| compound | symmetry | method | remark | CBM effective mass [m0] |
|---|---|---|---|---|
| MgPb2S2Se | I4/mmm | r²SCAN | - | 0.28 |
| AgAlMgTe3 | Cm | HSE03 | - | 0.18 |
| Hg2MgTe4Zn | Pmm2 | PBEsol | - | 0.04 |
| Ga3N8Sc5 | P4mm | r²SCAN | doubtful | 0.30 |
| CaAuO2 | C2/m | PBEsol | - | 0.35 |
| K2GaAlO4 | P2/m | HISS+SOC | - | 0.41 |
| Al2CS | P-4m2 | r²SCAN | - | 0.27 |
| AcZn2PN4 | I-42m | TASK | - | 0.29 |
| YInGa2N4 | P3m1 | r²SCAN | - | 0.15 |
| HgIn2O6Zn2 | R3m | r²SCAN | doubtful: the gap is so narrow that the bands may be inverted | 0.13 |
| Y2ScGaN4 | Pmmm | PBEsol | - | 0.17 |
| Al5As2Sb3 | Cm | PBEsol | doubtful | 0.37 |
| KInW2O8 | P-3m1 | PBEsol | doubtful | 2.87 |
| K2RbPS4 | I-42m | SOGGA | - | 0.80 |
| CaS5Sr4 | I4/mmm | SOGGA11 | doubtful | 0.43 |
| CaSnTe2 | P4/mmm | r²SCAN | - | 0.11 |
| Ga2K2S2SeTe | Pm | PBEsol | - | 0.29 |
| LuMoN3 | Cmcm | PBEsol | - | 0.71 |
| In2AlGaSe6 | P1 | rev-vdW-DF2 | - | 0.14 |
| Li2RaSiS4 | I-42m | PBEsol | - | 0.44 |
| In2PSb | P-4m2 | TASK | - | 0.05 |
| RbGaGeBr6 | P312 | r²SCAN | - | 0.94 |
| GeLi2Te3 | Imm2 | HSE06 | - | 0.28 |
| Br2Cl4CsHfRb | I-4m2 | PBEsol | - | 1.54 |